Calculated properties

With r2SCAN meta-GGA, we obtain for a (0001) slab of MgPtCdGa (P-3m1) a γ_surf of 1.0 J/m².

Calculations on a (11-20) slab of Ca6IrGa2 (P-62m) with r2SCAN meta-GGA yield a γ_surf of 0.6 J/m².

With r2SCAN meta-GGA, we obtain for a (011) slab of ordered HfGa0.5Al0.5 (P21/c) a γ_surf of 1.9 J/m².

With r2SCAN meta-GGA, we obtain for a (110) slab of Zn24Be7SiTe32 (P-43m) a γ_surf of 0.3 J/m².

With r2SCAN meta-GGA, we obtain for a (01-1) slab of Al4Sn3Ta3S20 (P1) a γ_surf of 0.1 J/m².

With r2SCAN+rVV10, we obtain for a (001) slab of NaLa2Ti6Bi10 (Fmmm) a γ_surf of 0.2 J/m².

Calculations on the (023) surface of (CO2)(SO2F2) (Cmm2) with r2SCAN+rVV10 yield a γ_surf of 0.1 J/m².

With r2SCAN meta-GGA, we obtain for a (11-20) slab of CsLa3SnTe3 (R3m) a γ_surf of 0.6 J/m².

Calculations on a (001) slab of KSrCaNF2 (P21/m) with r2SCAN meta-GGA yield a γ_surf of 0.5 J/m².

With r2SCAN+rVV10, we obtain for a (011) slab of Bi3B4Br5 (P1) (remark: perhaps lowered by a distortion) a γ_surf of 0.2 J/m².

With r2SCAN meta-GGA, we obtain for the (0001) surface of Rb2B3C13 (P6/mmm) a γ_surf of 0.4 J/m².

Calculations on a (0001) slab of Ti2PTeS (R3m) with r2SCAN+D3 yield a γ_surf of 0.3 J/m².

Calculations on a (01-18) slab of zinc tin diphosphide (R3m) with r2SCAN+rVV10 (remark: may be polar) yield a γ_surf of 0.9 J/m².

Calculations on a (1-10) slab of AuSb16F47 (P1) with r2SCAN+rVV10 yield a γ_surf of 0.3 J/m².

Calculations on a (015) slab of YZrNi2 (Amm2) (no spin) with DFT (PBEsol) yield a γ_surf of 1.6 J/m².

With r2SCAN meta-GGA, we obtain for a (100) slab of ordered Mg0.75Zn0.25O (I4/mmm) a γ_surf of 1.0 J/m².

Calculations on the (121) surface of KTcO4 (Pbcn) with r2SCAN+rVV10 yield a γ_surf of 0.3 J/m².

Calculations on a (112) slab of Ca2MnSnO6 (P21/c) with r2SCAN+U yield a γ_surf of 1.4 J/m².

Calculations on a (21-30) slab of LiBa2Sr2BiTe3 (P63/mmc) with r2SCAN+rVV10 yield a γ_surf of 0.7 J/m².

With r2SCAN meta-GGA, we obtain for the (150) surface of Hf2PtN (Cmcm) a γ_surf of 1.6 J/m².

With r2SCAN+rVV10, we obtain for a (01-11) slab of Ca3TeSeS (P3m1) a γ_surf of 0.8 J/m².

Calculations on the (110) surface of ZrMnZn4 (F-43m) with r2SCAN meta-GGA yield a γ_surf of 1.4 J/m².

With r2SCAN+rVV10, we obtain for a (111) slab of In8CAs7S31F (P1) a γ_surf of 0.4 J/m².

With r2SCAN meta-GGA, we obtain for a (211) slab of ordered Mg0.25Zn0.75Se (P-43m) a γ_surf of 0.7 J/m².